Q: What does PBE0-D3(BJ)//ωB97X-D3(BJ) give for the dissociative attachment process e + TaCl4(NH2) → Cl⁻ + TaCl3(NH2) in the gas phase (remark: not checked against measurements)?
A: The thermodynamic threshold energy at 0 K is 0.38 eV.

Q: What does LC-ωPBE-D3(BJ)/SMD//B3LYP-D4 give for the rupture of the Si–N linkage of Si(NH2)3-N(SiH3)2, a molecular model of silicon nitride, by F⁻ together with NH4⁺ in aqueous medium (3 further explicit waters, etchant at 1 mol/L, its parts already together, associative path) (remark: this method missed its lab check; probably overstates the barrier, as another protonated group would leave first; ωB97M-V's Si-N barriers are far below those from measured etch rates)?
A: The overall free-energy barrier ΔG‡ (25 °C, largest climb from the reactants or any earlier minimum) is 78.0 kJ/mol and the log10 of the pseudo-first-order Eyring rate constant per bond in s⁻¹ at 25 °C and 1 mol/L preassociated etchant is -0.9.

Q: What does HSE06 on r2SCAN+rVV10 geometries give for orthorhombic antipolar ZrO2 (space group No. 61, Pbca) containing strontium on 3.12% of its cation sites and charge-balancing oxygen vacancies on 1.56% of its O sites (clamped to the polar phase's (111) plane at -2% biaxial strain, in its own lowest orientation, one quasi-random Zr31SrO63 cell) (remark: not checked against measurements)?
A: The highest occupied energy level vs. that of the ferroelectric Pca2_1 film, aligned on the anions is -0.12 eV and the anion-aligned conduction band edge, with the polar Pca21 film's conduction band edge as zero is 0.20 eV.

Task: estimate the DFT (r2SCAN) result for an In atom (bonded to 6 O; 2.94 Å from the defect) at interstitial H (charge +1; as a hydroxyl; nearest metals Ga at 2.3 Å, In at 2.6 Å, Ga at 2.6 Å, Zn at 2.7 Å and Ga at 2.9 Å) in amorphous InGaZnO4 (remark: not checked against measurements; a learned potential made the glass; without the cell's charged background, about 0.2 eV higher per unit of positive charge; with the core hole its sign may differ).
Answer: initial-state In 1s core-level shift (CLS) from the mean In binding energy in the defect-free film 0.20 eV and In 1s binding energy shift in the initial-state approximation, relative to the same atom without the defect 0.15 eV

Task: estimate the transition-state theory with Eckart tunneling on ωB97M-V//ωB97X-D3(BJ) result for the gas-phase protolysis Al(CH3)3 + HCl → Al(CH3)2Cl + CH4 (remark: this method missed its lab check on rates; overstated, as the saddle lies below the reactants).
Answer: log10 of the bimolecular rate constant in cm³/(molecule·s) at 100 °C (high-pressure limit) -13.2, log10 of the bimolecular rate constant in cm³/(molecule·s) at 200 °C (high-pressure limit) -13.1, log10 of the bimolecular rate constant in cm³/(molecule·s) at 300 °C (high-pressure limit) -13.0 and log10 of the bimolecular rate constant in cm³/(molecule·s) at 400 °C (high-pressure limit) -12.9

Q: What does ωB97M-V/SMD//B3LYP-D4 with 12 explicit outer waters give for the aqueous species Zn(HS)(H2O)4⁺ (trigonal bipyramidal, singlet; ligand, in any protonation state: sulfide)?
A: The total intrinsic atomic orbital (IAO) charge on the outer waters is 0.42 e.

Task: estimate the RPBE//rev-vdW-DF2 result for Mo(cyclo[CCHCHCHCHCH]) adsorbed on Si-terminated tetragonal MoSi2(112) (remark: the same calculation in rev-vdW-DF2 missed its lab check).
Answer: formation energy E_f with respect to solid molybdenum and gaseous CH4 and H2 6.42 eV

Q: What does HSE06 + Boltzmann transport with a constant mean free path give for SrRu2P2 (#139) (r2SCAN structure) (remark: not checked against measurements)?
A: The orbital MR (B ⊥ I, Bλ = 100 T nm, three-axis average) is 0.38 %, the orbital MR (B ⊥ I, Bλ = 1000 T nm, three-axis average) is 13 %, the orbital Δρ/ρ (B ∥ I, three-axis average, Bℓ = 100 T nm) is 0.054 % and the orbital Δρ/ρ (B ∥ I, three-axis average, Bℓ = 1000 T nm) is 1.6 %.

Q: What does DD-PBE0 on HSE06 geometries give for the point defect B_i in α-quartz silica (#154) (charge +2, spin 1/2, about C1 symmetry, nucleus: O with 2 Si at 1.61 to 1.62 Å, 3.14 Å from the atom with the most spin) (remark: this charge is never the stable one)?
A: The isotropic ¹⁷O hyperfine constant A_iso is -15.4 MHz, the anisotropic ¹⁷O hyperfine coupling constant b (A∥ = a + 2b) is -2.10 MHz, the ¹⁷O quadrupolar coupling constant C_Q is -5.44 MHz and the N↑ − N↓ in the atom's Voronoi cell is 0.022 electrons.

Task: estimate the hybrid DFT (HSE06) result for Al on Si's site next to Au on Si's site in diamond cubic Si (Fd-3m) (charge +1, spin 1/2, about Cs symmetry, nucleus: Al with 3 Si at 2.42 to 2.44 Å and 1 Au at 2.56 Å, part of the defect, 3.98 Å from the atom with the most spin) (remark: the isotropic part lacks core polarization).
Answer: smallest-magnitude principal value of the ²⁷Al hyperfine tensor -8.39 MHz, intermediate-magnitude principal component of A(²⁷Al) -12.7 MHz and largest-magnitude principal component of A(²⁷Al) -14.3 MHz

Q: What does scalar-relativistic MP2 give for the selenium–molybdenum neutral-atom pair in isolation (lowest electronic state found, relative to the separate atoms) (remark: not checked against measurements)?
A: The interatomic potential at 0.45 Å is 3032.3 eV, the interatomic potential at 0.5 Å is 2199.6 eV, the interatomic potential at 0.6 Å is 1163.2 eV, the interatomic potential at 0.7 Å is 669.5 eV, the interatomic potential at 0.8 Å is 412.2 eV and the interatomic potential at 0.9 Å is 262.8 eV.

Q: What does r2SCAN+rVV10 give for Hf0.5Zr0.5O2:Ga (Pca2₁, 6.25% cation-site substitution, 1.56% of O sites vacant for charge balance) (clamped to the polar phase's (001) plane at -3% biaxial strain, in its own lowest orientation, one quasi-random Hf15Zr15Ga2O63 cell)?
A: The average volume per cation is 32.87 Å³ and the average in-plane stress (positive = tensile, negative = compressive) is -5.0 GPa.